Calculated properties

compound & case & functional & remark & vertical CTL from q = 0 to q = -1 with respect to the GaN VBM [eV] & ionic relaxation energy in charge state -1 after a vertical transition from charge state 0 [eV] & vertical CTL from q = -1 to q = 0 with respect to the GaN VBM [eV] & ionic relaxation energy in charge state 0 after a vertical transition from charge state -1 [eV] & mass-weighted distortion ΔQ (0/-1) [amu^½ Å] \\
\hline
near-interface Ga vacancy, SiO2 on (1-100) GaN & 6.2 Å into the GaN from interface 2, at a site bonded to 4 N & HSE06 & one site in one model; this method missed its lab check & 2.01 & 0.60 & 0.93 & 0.48 & 2.0 \\